Calculated properties

ωB97M-V//r²SCAN+rVV10 gives the reaction Hf(NMe2)3* + F* + Ga(NMe2)3(g) → Hf(NMe2)4* + GaF(NMe2)2(g) at a top Hf atom (originally bonded to 5 F and 1 O) on amorphous HfO2 with 6.7 F per nm² (1.19 nm² cell) (remark: not checked against measurements; a state may be metastable; one patch of a glass that a learned potential made; the surface is metastable, as it has a lower form) a ΔE of ligand uptake of 1.66 eV. r²SCAN+rVV10 predicts that the reaction Sc* + F* + SiBr4(g) → ScBr* + SiFBr3(g) at a top Sc atom (originally bonded to 5 F) on ScF3(100) at its fivefold site (1.62 nm² cell) (remark: not checked against measurements) has a ΔE of ligand uptake of -0.59 eV.